Calculated properties

Formula; Space group; Theory; Result
pyrochlore scandium disilicate; Fd-3m; the study of doping limits (r²SCAN, against HSE06's band edges); "n-type doping limit below the conduction-band bottom 1.05 eV; p-type doping limit above the valence-band top 1.21 eV"
GaZn2CuS4; I-4; the study of doping limits (r²SCAN, against HSE06's band edges); "n-type doping limit below the conduction-band bottom 0.77 eV; p-type doping limit above the valence-band top 0.39 eV"
BiIrS; P213; the study of doping limits (r²SCAN+rVV10, against HSE06's band edges); "n-type doping limit below the conduction-band bottom -0.09 eV; p-type doping limit above the valence-band top -0.67 eV"
Dy2Se3; Pnma; the study of doping limits (r²SCAN, against HSE06's band edges); "n-type doping limit below the conduction-band bottom -1.22 eV; p-type doping limit above the valence-band top -0.15 eV; higher doping limit -0.15 eV"
LiGe2N3; Cmc21; the study of doping limits (r²SCAN, against HSE06's band edges); "n-type doping limit below the conduction-band bottom 0.49 eV; p-type doping limit above the valence-band top 1.55 eV; higher doping limit 1.55 eV"
holmium titanate pyrochlore; -; the study of doping limits (r²SCAN, against HSE06's band edges); "n-type doping limit below the conduction-band bottom 0.66 eV; p-type doping limit above the valence-band top 1.57 eV"
Cd2BiSbO6; R3; the study of doping limits (r²SCAN, against HSE06's band edges); "n-type doping limit below the conduction-band bottom 1.31 eV; p-type doping limit above the valence-band top 0.93 eV"
ZnSb2O6; P42/mnm; the study of doping limits (r²SCAN, against HSE06's band edges); "n-type doping limit below the conduction-band bottom -1.439 eV; p-type doping limit above the valence-band top 1.56 eV"
InLuO3; P63cm; the study of doping limits (r²SCAN, against HSE06's band edges); "n-type doping limit below the conduction-band bottom -1.05 eV; p-type doping limit above the valence-band top 0.94 eV; lower doping limit -1.05 eV"
ZnGaAlO4; Imma; the study of doping limits (r²SCAN, against HSE06's band edges); "n-type doping limit below the conduction-band bottom 0.24 eV; p-type doping limit above the valence-band top 2.04 eV"
CuAu-ordered In0.5Al0.5As; P-4m2; the study of doping limits (r²SCAN+rVV10, against HSE06's band edges); "n-type doping limit below the conduction-band bottom -0.37 eV; p-type doping limit above the valence-band top -0.40 eV; lower doping limit -0.40 eV"
CuYSrTe3; Cmcm; the study of doping limits (r²SCAN+rVV10, against HSE06's band edges); "n-type doping limit below the conduction-band bottom 0.44 eV; p-type doping limit above the valence-band top -0.23 eV; higher doping limit 0.44 eV"